{"formula": "gallium(III) nitride", "case": "Al(Ga)–Ca(Ga) pair, charge +1, spin 1, about C1 symmetry, nucleus: Ga with 4 N at 1.91 to 1.98 Å, 4.07 Å from the atom with the most spin", "xc": "r²SCAN on HSE06 geometries", "⁶⁹Ga quadrupolar coupling constant C_Q [MHz]": 19.3, "spin-up minus spin-down electron count in the atom's Voronoi cell [electrons]": -0.005}
{"formula": "bare Si(100)-p(2×2) with buckled dimers", "case": "reaction SiH2I2 → SiH2I* + I* (dissociative adsorption), 1.18 nm² cell", "xc": "r²SCAN+rVV10", "length of the new Si-Si bond in the product [Å]": 2.33, "newly formed I–Si bond distance in the final state [Å]": 2.49}
{"formula": "zircon (ZrSiO4)", "case": "P(O) center, with the pure elements as reservoirs", "xc": "rev-vdW-DF2 with HSE06 band edges", "remark": "not checked against measurements", "formation energy for E_F in the middle of the band gap [eV]": 8.49, "q minimizing the formation energy E_f(q) at E_F = E_g/2 above the VBM [e]": 1}
{"formula": "the reaction 21/2 [AlH(CH3)2]2(g) + 9/4 [CuCl]4(g) → Cu9Al4(s) + 8 Al(CH3)3(g) + 9 Al(CH3)2Cl(g) + 21/2 H2(g)", "xc": "ωB97M(2) with measured sublimation enthalpies and rev-vdW-DF2's formation energy of the solid", "remark": "the same calculation in ωB97M-V missed its lab check", "ΔH_298K for the reaction [eV]": -4.99}